{"formula": "a-SiO₂ (4.1 OH/nm²)", "case": "(cyclopentadienyl)tris(dimethylamido)hafnium adsorbed, 1.45 nm² supercell", "xc": "transition-state theory on r²SCAN+rVV10", "remark": "not checked against measurements; one patch of a glass that a learned potential made; the slab has a lower form", "Arrhenius activation energy for molecular desorption (250 °C) [eV]": 1.21, "log10(A_des / s⁻¹) for molecular desorption at 250 °C": 20.6, "150 °C rate constant for desorption as the intact molecule, as log10(k/s⁻¹)": 6.2, "250 °C rate constant for desorption as the intact molecule, as log10(k/s⁻¹)": 9.0, "350 °C rate constant for desorption as the intact molecule, as log10(k/s⁻¹)": 10.9, "450 °C rate constant for desorption as the intact molecule, as log10(k/s⁻¹)": 12.2}
{"formula": "pristine Ru(0001)", "case": "phenol adsorbed, 1.01 nm² supercell", "xc": "transition-state theory on optB88-vdW//r²SCAN+rVV10", "remark": "not checked against measurements", "Arrhenius activation energy for molecular desorption (250 °C) [eV]": 2.23, "150 °C rate constant for desorption as the intact molecule, as log10(k/s⁻¹)": -8.1, "250 °C rate constant for desorption as the intact molecule, as log10(k/s⁻¹)": -3.0, "350 °C rate constant for desorption as the intact molecule, as log10(k/s⁻¹)": 0.4, "450 °C rate constant for desorption as the intact molecule, as log10(k/s⁻¹)": 2.8}
{"formula": "a-Si₃N₄ with 4.3 NH₂/nm² and 4.3 NH/nm²", "case": "tetrakis(dimethylamido)hafnium adsorbed on a full inhibitor layer of dichlorodimethylsilane (bound by SiMe2Cl2 + H* → SiC2H6Cl* + HCl; 2.6 per nm²), 1.16 nm² supercell", "xc": "transition-state theory on optB88-vdW//r²SCAN+rVV10", "remark": "not checked against measurements; one patch of a glass that a learned potential made; the slab has a lower form; with estimated vibrations", "Arrhenius activation energy for molecular desorption (250 °C) [eV]": 0.91, "150 °C rate constant for desorption as the intact molecule, as log10(k/s⁻¹)": 8.2, "250 °C rate constant for desorption as the intact molecule, as log10(k/s⁻¹)": 10.3, "350 °C rate constant for desorption as the intact molecule, as log10(k/s⁻¹)": 11.7}
{"formula": "bare W(110)", "case": "MoO2Cl2 adsorbed on a full inhibitor layer of butylphosphonic acid (bound by BuPO3H2 → PC4H10O3* + ½ H2; 5.4 per nm²), 1.48 nm² cell", "xc": "transition-state theory on rev-vdW-DF2//r²SCAN+rVV10", "remark": "not checked against measurements; the adsorbed precursor is ionized, so this holds only at about one per cell; with estimated vibrations", "Arrhenius activation energy for molecular desorption (400 °C) [eV]": 0.77, "250 °C rate constant for desorption as the intact molecule, as log10(k/s⁻¹)": 9.0, "400 °C rate constant for desorption as the intact molecule, as log10(k/s⁻¹)": 10.7, "550 °C rate constant for desorption as the intact molecule, as log10(k/s⁻¹)": 11.7}
{"formula": "hydroxylated monoclinic ZrO2(-111), with 4.5 bridging OH per nm²", "case": "bis(tert-butylimido)bis(dimethylamido)molybdenum adsorbed, 1.33 nm² cell", "xc": "transition-state theory on r²SCAN+rVV10", "remark": "not checked against measurements; includes a rearrangement of the surface", "Arrhenius activation energy for molecular desorption (250 °C) [eV]": 2.09, "log10(A_des / s⁻¹) for molecular desorption at 250 °C": 24.5, "150 °C rate constant for desorption as the intact molecule, as log10(k/s⁻¹)": -0.4, "250 °C rate constant for desorption as the intact molecule, as log10(k/s⁻¹)": 4.4, "350 °C rate constant for desorption as the intact molecule, as log10(k/s⁻¹)": 7.6, "450 °C rate constant for desorption as the intact molecule, as log10(k/s⁻¹)": 9.9}
{"formula": "clean Ge(100)-p(2×2) with buckled dimers", "case": "Ge2H6 adsorbed, 1.28 nm² supercell", "xc": "transition-state theory on r²SCAN+rVV10", "Arrhenius activation energy for molecular desorption (250 °C) [eV]": 0.53, "log10(A_des / s⁻¹) for molecular desorption at 250 °C": 16.0, "150 °C rate constant for desorption as the intact molecule, as log10(k/s⁻¹)": 9.6, "250 °C rate constant for desorption as the intact molecule, as log10(k/s⁻¹)": 10.9, "350 °C rate constant for desorption as the intact molecule, as log10(k/s⁻¹)": 11.7, "450 °C rate constant for desorption as the intact molecule, as log10(k/s⁻¹)": 12.2}
{"formula": "bare Mo(110)", "case": "MoCl5 adsorbed on a full inhibitor layer of N,N-dimethylaniline (bound by PhNMe2 → C8H10N* + ½ H2; 2.0 per nm²), less one molecule per cell,, 1.54 nm² cell", "xc": "transition-state theory on optB88-vdW//r²SCAN+rVV10", "remark": "not checked against measurements; with estimated vibrations", "Arrhenius activation energy for molecular desorption (400 °C) [eV]": 6.00, "250 °C rate constant for desorption as the intact molecule, as log10(k/s⁻¹)": -39.8, "400 °C rate constant for desorption as the intact molecule, as log10(k/s⁻¹)": -26.9, "550 °C rate constant for desorption as the intact molecule, as log10(k/s⁻¹)": -18.7}
{"formula": "a-Ta₂O₅ (4.7 OH/nm²)", "case": "(cyclopentadienyl)tris(dimethylamido)hafnium adsorbed, 1.27 nm² supercell", "xc": "transition-state theory on r²SCAN+rVV10", "remark": "not checked against measurements; one patch of a glass that a learned potential made; the slab has a lower form", "Arrhenius activation energy for molecular desorption (250 °C) [eV]": 1.88, "log10(A_des / s⁻¹) for molecular desorption at 250 °C": 21.9, "150 °C rate constant for desorption as the intact molecule, as log10(k/s⁻¹)": -0.4, "250 °C rate constant for desorption as the intact molecule, as log10(k/s⁻¹)": 3.9, "350 °C rate constant for desorption as the intact molecule, as log10(k/s⁻¹)": 6.8, "450 °C rate constant for desorption as the intact molecule, as log10(k/s⁻¹)": 8.8}
{"formula": "clean TiN(100)", "case": "MoO2Cl2 adsorbed on a full inhibitor layer of 3-hexyne (bound by hexyne → C6H9* + ½ H2; 2.8 per nm²), less one molecule per cell,, 1.78 nm² supercell", "xc": "transition-state theory on r²SCAN+rVV10", "remark": "not checked against measurements; its electronic state is in doubt; with estimated vibrations", "Arrhenius activation energy for molecular desorption (400 °C) [eV]": 4.20, "log10(A_des / s⁻¹) for molecular desorption at 400 °C": 19.1, "250 °C rate constant for desorption as the intact molecule, as log10(k/s⁻¹)": -21.4, "400 °C rate constant for desorption as the intact molecule, as log10(k/s⁻¹)": -12.3, "550 °C rate constant for desorption as the intact molecule, as log10(k/s⁻¹)": -6.6}
{"formula": "amorphous Al2O3 with 7.2 OH per nm²", "case": "W(CO)6 adsorbed on a full inhibitor layer of (dimethylamino)trimethylsilane (bound by SiMe3(NMe2) + H* → SiC3H9* + C2H7N; 2.7 per nm²), 1.11 nm² cell", "xc": "transition-state theory on ωB97M-V//r²SCAN+rVV10", "remark": "not checked against measurements; one patch of a glass that a learned potential made; the slab has a lower form; with estimated vibrations", "Arrhenius activation energy for molecular desorption (250 °C) [eV]": 0.57, "150 °C rate constant for desorption as the intact molecule, as log10(k/s⁻¹)": 9.7, "250 °C rate constant for desorption as the intact molecule, as log10(k/s⁻¹)": 11.0, "350 °C rate constant for desorption as the intact molecule, as log10(k/s⁻¹)": 11.9}
{"formula": "native oxide of tungsten, modeled as amorphous WO₃ with 4.1 OH per nm²", "case": "tetrakis(dimethylamido)hafnium adsorbed, 1.46 nm² supercell", "xc": "transition-state theory on rev-vdW-DF2//r²SCAN+rVV10", "remark": "not checked against measurements; one patch of a glass that a learned potential made", "Arrhenius activation energy for molecular desorption (250 °C) [eV]": 1.47, "150 °C rate constant for desorption as the intact molecule, as log10(k/s⁻¹)": 4.1, "250 °C rate constant for desorption as the intact molecule, as log10(k/s⁻¹)": 7.5, "350 °C rate constant for desorption as the intact molecule, as log10(k/s⁻¹)": 9.7, "450 °C rate constant for desorption as the intact molecule, as log10(k/s⁻¹)": 11.3}
{"formula": "pristine Co(0001)", "case": "tricarbonyl(trimethylenemethane)ruthenium adsorbed on a full inhibitor layer of 3-hexyne (bound by hexyne → C6H9* + ½ H2; 3.4 per nm²), less one molecule per cell,, 1.47 nm² supercell", "xc": "transition-state theory on optB88-vdW//r²SCAN+rVV10", "remark": "not checked against measurements; the reference layer relaxed to a lower form; with estimated vibrations", "Arrhenius activation energy for molecular desorption (250 °C) [eV]": 0.87, "150 °C rate constant for desorption as the intact molecule, as log10(k/s⁻¹)": 8.1, "250 °C rate constant for desorption as the intact molecule, as log10(k/s⁻¹)": 10.1, "350 °C rate constant for desorption as the intact molecule, as log10(k/s⁻¹)": 11.4}
{"formula": "a-InGaZnO₄ (6.9 OH/nm²)", "case": "bis(ethylcyclopentadienyl)ruthenium adsorbed, 1.16 nm² supercell", "xc": "transition-state theory on ωB97M-V//r²SCAN+rVV10", "remark": "not checked against measurements; crowded by its periodic images; one patch of a glass that a learned potential made; the slab has a lower form", "Arrhenius activation energy for molecular desorption (250 °C) [eV]": 1.22, "150 °C rate constant for desorption as the intact molecule, as log10(k/s⁻¹)": 3.3, "250 °C rate constant for desorption as the intact molecule, as log10(k/s⁻¹)": 6.2, "350 °C rate constant for desorption as the intact molecule, as log10(k/s⁻¹)": 8.0, "450 °C rate constant for desorption as the intact molecule, as log10(k/s⁻¹)": 9.4}
{"formula": "pristine Cu(111)", "case": "MoO2Cl2 adsorbed on a full inhibitor layer of 3-hexyne (bound by hexyne → C6H9* + ½ H2; 2.7 per nm²), less one molecule per cell,, 1.48 nm² supercell", "xc": "transition-state theory on r²SCAN+rVV10", "remark": "not checked against measurements; with estimated vibrations", "Arrhenius activation energy for molecular desorption (400 °C) [eV]": 1.64, "log10(A_des / s⁻¹) for molecular desorption at 400 °C": 17.4, "250 °C rate constant for desorption as the intact molecule, as log10(k/s⁻¹)": 1.6, "400 °C rate constant for desorption as the intact molecule, as log10(k/s⁻¹)": 5.2, "550 °C rate constant for desorption as the intact molecule, as log10(k/s⁻¹)": 7.4}
{"formula": "(0001) surface of wurtzite CoO bearing 5.7 bridging OH groups per square nanometre, representing cobalt native oxide", "case": "Mo(CO)6 adsorbed, 1.40 nm² supercell", "xc": "transition-state theory on r²SCAN+rVV10", "remark": "not checked against measurements", "Arrhenius activation energy for molecular desorption (250 °C) [eV]": 0.53, "log10(A_des / s⁻¹) for molecular desorption at 250 °C": 16.7, "150 °C rate constant for desorption as the intact molecule, as log10(k/s⁻¹)": 10.4, "250 °C rate constant for desorption as the intact molecule, as log10(k/s⁻¹)": 11.6, "350 °C rate constant for desorption as the intact molecule, as log10(k/s⁻¹)": 12.4, "450 °C rate constant for desorption as the intact molecule, as log10(k/s⁻¹)": 13.0}
{"formula": "pristine Pt(111)", "case": "acetylacetone (enol) adsorbed, 1.07 nm² supercell", "xc": "transition-state theory on rev-vdW-DF2//r²SCAN+rVV10", "remark": "this method missed its lab check on desorption; its electronic state is in doubt", "Arrhenius activation energy for molecular desorption (250 °C) [eV]": 1.06, "150 °C rate constant for desorption as the intact molecule, as log10(k/s⁻¹)": 6.8, "250 °C rate constant for desorption as the intact molecule, as log10(k/s⁻¹)": 9.2, "350 °C rate constant for desorption as the intact molecule, as log10(k/s⁻¹)": 10.8, "450 °C rate constant for desorption as the intact molecule, as log10(k/s⁻¹)": 12.0}